Calculated properties

Mg₂Si₃ (Pnnm, No. 58) was studied in DFT-PBEsol, where its volume per atom equals 19 Å³ per atom.